Calculated properties

Task: estimate the DFT-HSE06 result for SrAg$_{2}$F$_{4}$ (space group #65).
Answer: calculated band gap E$_{g}$ 2.93 eV

Q: What does r2SCAN+rVV10 give for SrPb5S6 (space group C2/m)?
A: The E above hull is 6 meV/atom, the cohesive energy per atom is 3.96 eV atom⁻¹, the theoretical density is 6.89 g/cm^3 and the heat of formation with spin-orbit effects included is -0.869 eV atom⁻¹.

Q: What does r2SCAN+rVV10 give for Ba8CuAu3 (space group R-3m)?
A: The V/N is 47.6 A^3/atom.

Task: estimate the DFT-r2SCAN result for Ni$_{2}$InAs (space group #57).
Answer: imaginary part of the interband dielectric function at 3 eV 12 and imaginary part of the interband dielectric function at 5 eV 8.2

Task: estimate the r2SCAN+rVV10 result for C11H11BrN2O2S (space group P-1).
Answer: unsigned quadrupole coupling constant (QCC) of Br 601 MHz and highest nuclear quadrupole resonance frequency of bromine 301 MHz

Q: What does DFT-r2SCAN give for CaHoCuSe3 (space group Cmcm)?
A: The average QTAIM atomic volume of Ca is 14.4 Å3, the average QTAIM atomic volume of Ho is 15.5 Å3, the average QTAIM atomic volume of Cu is 14.2 Å3 and the average QTAIM atomic volume of Se is 31.4 Å3.

Q: What does DFT-r2SCAN give for Ni₂NdP₂ (space group #139)?
A: The density of states at the Fermi energy is 0.34 per eV per atom.

Q: What does r2SCAN+rVV10 give for CsAuPuS$_{3}$ (space group #63)?
A: The V/N is 26.9 A^3/atom.